Calculations on YNi2P2 (I4/mmm, #139) with r²SCAN yield a formation energy of -1.1 eV atom⁻¹.
With r²SCAN, we obtain for Ta6SnSi2 (I4/mcm) a mean atomic volume of 17 Å³/atom.
With PBE, we obtain for ordered EuBr0.5Cl1.5 (Pmn21, #31) a maximum magnetic moment on an individual atom of 6.87 μB, a μ_0M of 1.01 T and a magnetic energy difference ΔE = E_other − E_FM (lowest-energy other order) of 1 meV per magnetic atom.
Calculations on KNaHfO3 (C2/c, #15) with r²SCAN yield a formation energy of -2.7 eV atom⁻¹.
Calculations on Li2AuCl3 (C222, #21) with HSE06 yield a total magnetic moment per atom of 0.0 μB per atom.
Calculations on HS2O4F3 (P-1, #2) with r2SCAN+D4 yield a total magnetic moment per atom of 0.0 μB per atom.
Calculations on the chalcopyrite CuGaTe2(110) surface (I-42d, #122) with r²SCAN yield an E_surf of 0.4 J/m^2.
With r²SCAN, we obtain for RbK2Ag3As2 (R-3m, #166) an electronic part of the relative permittivity at the r²SCAN level of 7.30.
Calculations on YAl3C3 (P63/mmc) with r2SCAN+rVV10 yield a mean atomic volume of 12 Å³/atom.
With HSE06, we obtain for BaAl2SiO6 (P1, #1) a computed minimum direct band gap of 6.85 eV.
With r²SCAN, we obtain for BeAl2C2 (I-42d) a modulus of rigidity of 158 GPa and a Young's modulus of elasticity of 365 GPa.
Calculations on LiIr (P63/mmc, #194) with r²SCAN yield a compression modulus of 157 GPa.
With r²SCAN, we obtain for RbTaF6 (Fm-3m, #225) a total magnetic moment per atom of 0.0 μB per atom.
With PBE, we obtain for ZrNb3B5 (Cmcm, #63) a density of 7.07 g/cm³, a formation energy with respect to competing phases of 17 meV per atom, an E_coh per atom of 7.35 eV atom⁻¹ and a DOS at E_F of 0.19 per eV per atom.
Calculations on Zr2Co (I4/mcm, #140) (spin polarisation off) with r²SCAN yield a modulus of rigidity of 22 GPa and a Young's modulus of elasticity of 62 GPa.
With r2SCAN+rVV10, we obtain for CsSrBr3 (Cmcm) a formation energy of -2.3 eV atom⁻¹.